DFT results

According to HSE06 on r²SCAN+rVV10 geometries, substitutional O on the N site at the 180° domain wall lying in the (21-30) plane of wurtzite AlN (IDB* with kinks every 2½ cells, wall stepping by motion of these kinks, +4% biaxial strain perpendicular to the polar axis, charge state +1, one defect per 83 Å² of wall area) (remark: not checked against measurements; uncorrected for its images' field, which can attract the wall) has an energy barrier for the DW to step through the point defect, easy direction of motion of 0.518 eV, an energy barrier for the domain wall to step through the defect in the harder direction of 0.518 eV, an overall DW propagation barrier across the defect site (easier direction) of 0.758 eV and an E_a for domain-wall motion past the defect (overall, hard direction) of 0.801 eV.
According to DFT-r2SCAN, near-interfacial V_O in an amorphous HfO2/InGaZnO4 bilayer, both layers amorphous (0.5 Å into the amorphous InGaZnO4 from interface 2, total charge +1, reaction: H in the O vacancy → the vacancy + H on a nearby anion) (remark: one path at one site in one model; the products have a lower arrangement; only H's modes are counted; not checked against measurements) has a zero-point energy correction to the forward activation energy, with hydrogen of -0.042 eV, a ΔE_ZPE‡ (forward, D) of -0.030 eV, a ΔE_ZPE,rev (H) of -0.157 eV, a zero-point contribution to the barrier of the back reaction with deuterium of -0.111 eV, a zero-point energy contribution to ΔE of reaction, with hydrogen of 0.115 eV and a ΔE_ZPE (reaction, D) of 0.081 eV.